DFT results

Formula  Space group  Method  Result
monoclinic In5Ti5Hf2  C2/m, No. 12  DFT (r2SCAN)  distance between nearest titanium atoms 2.89 Å; nearest-neighbour Ti–In distance 2.91 Å; nearest-neighbour Hf–In distance 2.96 Å
Ca3PtIn3Ge2  P-62m  DFT (r2SCAN)  elastic constant C11 119 GPa; elastic constant C12 31.5 GPa; elastic constant C13 46.5 GPa; elastic constant C33 112 GPa; elastic constant C44 54.9 GPa
tetragonal NpSb  P4/mmm, No. 123  r2SCAN+rVV10  avg. Im ε_inter for λ from 800 to 2500 nm 25
monoclinic MoVLiO4Cl  P21/m, No. 11  r2SCAN+U shifted to the HSE06 gap  589 nm refractive index along an indicatrix axis inclined at 8° to a 2.14; n (λ = 589 nm, E nearly ⊥ ab) 3.01; refractive index n along [010] at λ = 589 nm 3.45
tetragonal Pt6TiHf  P4/mmm, No. 123  DFT (r2SCAN)  Hf 5d PDOS per atom integrated over occupied states 2.9; hafnium 5d band centre (filled states only, Fermi level at zero) -4.52 eV; Ti 3d PDOS per atom integrated over occupied states 2.7; titanium 3d band centre (filled states only, Fermi level at zero) -3.63 eV; Pt 5d PDOS per atom integrated over occupied states 8.9; platinum 5d band centre (filled states only, Fermi level at zero) -4.24 eV
monoclinic Pt3PdRh4  C2/m, No. 12  DFT (r2SCAN)  modulus of the Rh atomic spin moment with SO coupling 0.00 μ_B
monoclinic Sn3Se2S2  C2/m, No. 12  r2SCAN+rVV10  energy above the convex hull 70 meV atom⁻¹; E_coh per atom 3.56 eV per atom; density 5.34 g/cm3; DFT+SOC formation energy -0.419 eV per atom
monoclinic Mo2FeS4  C2/c, No. 15  DFT (r2SCAN)  hole mass 11° off the bc-plane normal 0.86 mₑ; hole effective mass along the b axis 2.5 mₑ; hole effective mass mh* at 11° from [001] 3.1 mₑ